Simulation summary

We ran r2SCAN on AcH6Rh in R-3m, rhombohedral (ε_biax = -2% in the (0001) plane) (remark: without LO-TO splitting) and found that its highest-frequency Γ mode without LO–TO splitting is 2012 cm-1.
We ran PBEsol on In3MgO in Pm-3m, cubic (with the lattice vectors of MgY3O) (remark: without LO-TO splitting) and found that its highest-frequency Γ mode without LO–TO splitting is 143 cm-1.